DFT results

HSE06 predicts that Mn2Pt5Zn(100) surface (space group No. 55) (film thickness 13.6 Å) has a computed band gap of 0.00 eV.
r2SCAN gives CoAg2Cu3 (space group No. 164) an enthalpy of formation of 0.20 eV atom⁻¹.
LDA gives Sc3Pd2Zn(110) surface (space group No. 123) (film thickness 9.3 Å) a N(E) within ~0.2 eV of E_F of 0.796 states/eV per atom.
r2SCAN+SOC predicts that the (010) surface of IrAg2Zn8 (space group Immm) (10.1 Å film) (remark: doubtful) has a N(E) within ~0.2 eV of E_F of 0.296 states/eV per atom.
HISS predicts that Co2AuCuSn4(10-10) surface (space group No. 164) (film thickness 3.5 Å) has a computed band gap of 0.00 eV.
r2SCAN gives N substituting for O (next to 1 Li) in LiYMo3O8 (space group P3m1) (1 in 24) a computed largest E_g near the Fermi energy of 1.250 eV and a computed gap between the highest occupied and lowest unoccupied levels of 0.000 eV.
r2SCAN+D3(BJ) gives Mg3HgS4 (space group No. 65) a computed largest E_g near the Fermi energy of 0.643 eV and a computed gap between the highest occupied and lowest unoccupied levels of 0.643 eV.
PBEsol predicts that AgCu2I4 (space group No. 5) has a N(E) within ~0.4 eV of E_F of 0.693 states/eV per atom.